First-principles data

[r²SCAN] MoSi2C3 in P3m1, neutral C vacancy (site 5 of 6), 48-atom cell, from the pure elements: formation energy = 0.41 eV
[r²SCAN] tetragonal LaC2 in I4/mmm, neutral La vacancy, 24-atom cell, C-rich: formation energy = 4.02 eV
[PBE] La4MgOS6 in P63mc, neutral antisite Mg on the La sublattice (Mg_La) (10-fold site), 24 atoms per supercell, pure elements as reference: formation energy = 4.24 eV
[r2SCAN+SOC] ditungsten boride (W2B) in I4/mcm, neutral interstitial N atom (N_i), 24-atom supercell, B-rich conditions (remark: doubtful: it includes the strain energy of another functional's geometry): formation energy = 2.64 eV
[PBE] Ta3WC2 in P3m1, neutral missing C atom (V_C) (next to 6 Ta), 24 atoms per supercell, pure elements as reference (remark: doubtful: it includes the strain energy of another functional's geometry): formation energy = 3.12 eV
[LDA] MgAl3B8 in Pmmm, neutral Al vacancy (site 2 of 2), 48-atom cell, from the pure elements (remark: doubtful: it includes the strain energy of another functional's geometry): formation energy = 1.08 eV
[PBE] CdZnO2 in P3m1, neutral O vacancy (next to 4 Zn), 32-atom cell, from the pure elements: formation energy = 3.75 eV
[PBE] Ga5As3Sb2 in Cm, neutral missing As atom (V_As) (site 1 of 3), 30 atoms per supercell, pure elements as reference: formation energy = 2.88 eV
[rev-vdW-DF2] SnBiSbTe4 in R3m, neutral antisite Bi on the Sb sublattice (Bi_Sb), 28 atoms per supercell, pure elements as reference: formation energy = -0.26 eV
[SCAN] germanium telluride (GeTe) in Cm, neutral missing Te atom (V_Te), biaxially strained by -1.6% in the (10-10) plane, supercell of 32 atoms, germanium-rich (remark: doubtful: it includes the strain energy of another functional's geometry): formation energy = 1.98 eV
[PBEsol] Sn3SiO8 in R-3, neutral missing Sn atom (V_Sn), 24 atoms per supercell, pure elements as reference (remark: doubtful): formation energy = 10.72 eV
[PBE+D3] In3NAsSb in P3m1, neutral N vacancy, 24-atom cell, from the pure elements (remark: doubtful: it includes the strain energy of another functional's geometry): formation energy = -0.83 eV
[PBE] wurtzite cadmium sulfide, neutral missing Cd atom (V_Cd), 36-atom supercell, S-rich conditions: formation energy = 2.77 eV
[SevenNet-0 (machine-learned potential)] sodium tetrafluoroaurate (NaAuF4) in I4/mcm, neutral Na interstitial (Na_i), 24 atoms per supercell, pure elements as reference: formation energy = -3.23 eV
[PET-OMat-S (machine-learned potential)] Pb6Zn2S3Se5 in Pm, neutral Pb-on-S antisite (next to 3 Pb), 32-atom cell, from the pure elements: formation energy = 2.90 eV
[PBEsol+D3] ZnSiO3 in C2/m, neutral Zn-on-Si antisite, 30-atom cell, from the pure elements (remark: doubtful: it includes the strain energy of another functional's geometry): formation energy = 7.60 eV